Zn8FeGa3O9N3 in P1, (010) surface by RPBE → ΔE_H (RPBE) -0.65 eV, OH adsorption energy (RPBE) -0.16 eV, H adsorption energy minus OH adsorption energy (RPBE) -0.49 eV
Mn$_{5}$Ga$_{2}$Ge in No. 123, (201) surface plane, slab: large by RPBE (remark: relaxed again into space group P4mm) → ΔE_H (RPBE) -0.65 eV, ΔE_N (RPBE) -1.02 eV, DFT-RPBE ΔΔE_ads(H − N) 0.37 eV